Within optB86b-vdW on r2SCAN geometries, a Fe atom occupying a B lattice site in ZrB$_2$ [No. 191] (rich limits set by the pure elements or spontaneous vacancies, ignoring other compounds) (remark: not checked against measurements; may not be converged with the cell's size) is found to have a solution energy of Fe under Zr-rich conditions, relative to bulk Fe of 2.37 eV and a solution energy of Fe under B-rich conditions, relative to bulk Fe of 3.95 eV.